Computed values

r2SCAN predicts that LaMnC2 (Cc) has a per-atom electron population of the occupied La(5d) states of 2.0, a lanthanum 5d band centre (filled states only, Fermi level at zero) of -3.39 eV, a per-atom electron population of the occupied La(4f) states of 0.2, a lanthanum 4f band centre (filled states only, Fermi level at zero) of -2.15 eV, a per-atom electron population of the occupied Mn(3d) states of 5.5 and a manganese 3d band centre (filled states only, Fermi level at zero) of -2.81 eV.

r2SCAN predicts that MgAl (Cmcm) has a per-atom electron population of the occupied Al(3p) states of 2.8 and an aluminum 3p band centre (filled states only, Fermi level at zero) of -3.23 eV.

r2SCAN gives Y3Sc7Pt4 (C2/m) a per-atom electron population of the occupied Y(4d) states of 2.0, an yttrium 4d band centre (filled states only, Fermi level at zero) of -1.71 eV, a per-atom electron population of the occupied Sc(3d) states of 1.9, a scandium 3d band centre (filled states only, Fermi level at zero) of -1.62 eV, a per-atom electron population of the occupied Pt(5d) states of 9.0 and a platinum 5d band centre (filled states only, Fermi level at zero) of -3.71 eV.

r2SCAN predicts that ZrCrB4 (Pbam) has a per-atom electron population of the occupied Zr(4d) states of 2.9, a zirconium 4d band centre (filled states only, Fermi level at zero) of -4.15 eV, a per-atom electron population of the occupied Cr(3d) states of 5.1, a chromium 3d band centre (filled states only, Fermi level at zero) of -2.98 eV, a per-atom electron population of the occupied B(2p) states of 2.5 and a boron 2p band centre (filled states only, Fermi level at zero) of -5.41 eV.

r2SCAN predicts that ScIrCuIn (F-43m) has a per-atom electron population of the occupied Sc(3d) states of 1.9, a scandium 3d band centre (filled states only, Fermi level at zero) of -2.51 eV, a per-atom electron population of the occupied Ir(5d) states of 8.2, an iridium 5d band centre (filled states only, Fermi level at zero) of -2.54 eV, a per-atom electron population of the occupied Cu(3d) states of 9.7 and a copper 3d band centre (filled states only, Fermi level at zero) of -3.31 eV.

r2SCAN gives CuAg8 (P-31m) a per-atom electron population of the occupied Cu(3d) states of 9.9, a copper 3d band centre (filled states only, Fermi level at zero) of -2.33 eV, a per-atom electron population of the occupied Ag(4d) states of 9.9 and a silver 4d band centre (filled states only, Fermi level at zero) of -4.81 eV.

r2SCAN+U gives CeScO3 (Pnma) a per-atom electron population of the occupied Ce(5d) states of 1.2, a barycentre of the filled part of the Ce 5d band referenced to the valence band edge Ev of -4.71 eV, a per-atom electron population of the occupied Ce(4f) states of 1.2, a barycentre of the filled part of the Ce 4f band referenced to the valence band edge Ev of -0.37 eV, a per-atom electron population of the occupied Sc(3d) states of 1.2 and a barycentre of the filled part of the Sc 3d band referenced to the valence band edge Ev of -4.69 eV.

r2SCAN predicts that WMoCo6 (Pmm2) has a per-atom electron population of the occupied W(5d) states of 5.1, a tungsten 5d band centre (filled states only, Fermi level at zero) of -3.29 eV, a per-atom electron population of the occupied Mo(4d) states of 5.4, a molybdenum 4d band centre (filled states only, Fermi level at zero) of -3.15 eV, a per-atom electron population of the occupied Co(3d) states of 7.8 and a cobalt 3d band centre (filled states only, Fermi level at zero) of -2.35 eV.

r2SCAN gives NdCoSi3 (I4mm) a per-atom electron population of the occupied Nd(5d) states of 2.5, a neodymium 5d band centre (filled states only, Fermi level at zero) of -3.51 eV, a per-atom electron population of the occupied Co(3d) states of 8.1, a cobalt 3d band centre (filled states only, Fermi level at zero) of -2.20 eV, a per-atom electron population of the occupied Si(3p) states of 2.7 and a silicon 3p band centre (filled states only, Fermi level at zero) of -4.00 eV.

r2SCAN predicts that ZrGeAs (Pnma) has a per-atom electron population of the occupied Zr(4d) states of 3.1, a zirconium 4d band centre (filled states only, Fermi level at zero) of -2.40 eV, a per-atom electron population of the occupied Ge(4s) states of 1.4, a germanium 4s band centre (filled states only, Fermi level at zero) of -8.39 eV, a per-atom electron population of the occupied Ge(4p) states of 2.7 and a per-atom electron population of the occupied As(4s) states of 1.6.

r2SCAN+rVV10 predicts that Tl2AgYCl6 (P21/c) has a per-atom electron population of the occupied Cl(3p) states of 5.5 and a barycentre of the filled part of the Cl 3p band referenced to the valence band edge Ev of -2.32 eV.

r2SCAN gives Au3Al (Immm) a per-atom electron population of the occupied Au(5d) states of 9.7, a gold 5d band centre (filled states only, Fermi level at zero) of -5.15 eV, a per-atom electron population of the occupied Al(3p) states of 2.4 and an aluminum 3p band centre (filled states only, Fermi level at zero) of -4.71 eV.